Calculated properties

HSEsol predicts that a sheet of CrPCl (+2% in-plane uniaxial strain perpendicular to the shortest lattice vector) (remark: doubtful) has an electron affinity χ of 5.30 eV.
PBEsol+D3(BJ) predicts that ZnSiN2 [P-6m2] (remark: doubtful: it includes the strain energy of another functional's geometry) has a formation enthalpy of 0.37 eV per atom.